DFT results

Calculations on neutral Rh_Ga in trigonal Y2RhGa6 (P-3, #147) (supercell size: 27 atoms) with PBEsol yield a near-Fermi-level density of states (DOS, window half-width ≈ 0.4 eV) of 0.519 states/eV per atom. Calculations on orthorhombic V16ON (Cmmm, #65) with HSE06 yield a near-Fermi-level density of states (DOS, window half-width ≈ 0.4 eV) of 0.666 states/eV per atom and a maximum phonon frequency at Γ (simulation cell) of 754.0 1/cm. Calculations on triclinic Ru3Ag2Cu2 (P-1, #2) with HSEsol yield a near-Fermi-level density of states (DOS, window half-width ≈ 0.4 eV) of 0.660 states/eV per atom. Calculations on I_Te (site 1 of 2) in triclinic Pt3SSe3Te2 (P1, #1) (1 in every 8 substituted) with OFR2 yield a near-Fermi-level density of states (DOS, window half-width ≈ 0.4 eV) of 0.330 states/eV per atom. Calculations on O_N (site 1 of 2) in monoclinic Y5ZrN6 (C2/m, #12) (1 in every 18 substituted) with HSE06 yield a near-Fermi-level density of states (DOS, window half-width ≈ 0.4 eV) of 0.135 states/eV per atom. Calculations on Sc6ZnIn (P4/mmm) with r2SCAN yield a near-Fermi-level density of states (DOS, window half-width ≈ 0.4 eV) of 1.321 states/eV per atom. With r2SCAN+SOC, we obtain for Cd substituting for Ca in CaFeCoC2 (I-4m2) (1 in 5) a near-Fermi-level density of states (DOS, window half-width ≈ 0.4 eV) of 0.389 states/eV per atom. With r2SCAN, we obtain for Mo_Mn in tetragonal LaMn2GeSi (I4mm, #107) (1 in every 10 substituted) a near-Fermi-level density of states (DOS, window half-width ≈ 0.4 eV) of 0.566 states/eV per atom, an electron spin polarization in an energy window around EF of -27.22 %, a total magnetization of the cell of 33.26 μ_B and a largest local spin magnetic moment μ_spin of 3.874 μ_B.